B2EuF4O2 (P1)
functional: DFT (r2SCAN)
density: 4.58 g/cm³
energy above competing phases: 57 meV/atom
cohesive energy: 5.87 eV/atom

thallium tantalum sulfide Tl3TaS4 (P-43m)
functional: hybrid DFT (HSE06)
computed band gap: 1.74 eV
measured: Tl3TaS4 (I-43m): optical gap = 2.6 eV (optical transmittance edge)

tantalum tungsten arsenide TaW2As (P4/nmm)
functional: r2SCAN+rVV10
net magnetic moment: 0.00 μB per atom

SrCuVS3 (Cmcm)
functional: DFT (r2SCAN)
remark: the magnetic order is undecided
net magnetic moment: 0.33 μB per atom

cobalt titanium bromide Co3Ti2Br12 (Cm)
functional: r2SCAN+U+rVV10
remark: the magnetic order is undecided
net magnetic moment: 0.65 μB per atom

calcium iron niobium oxide Ca2FeNbO6 (P2_1/c)
functional: DFT-PBE
computed least direct gap: 0.81 eV

manganese chromium bromide MnCrBr4 (Fdd2)
functional: r2SCAN+U+rVV10
spin polarisation of a current along its best direction: 0.0 %
largest altermagnetic splitting: 0.00 eV
mean altermagnetic splitting: 0.000 eV
lead of the best altermagnetic order over the best other: -7.7 meV per magnetic atom

Ag2S (silver sulfide) (Cmcm)
functional: DFT (r2SCAN)
formation energy: -0.12 eV per atom
measured: Ag2S (P21/c): formation enthalpy = -32.6 kJ/mol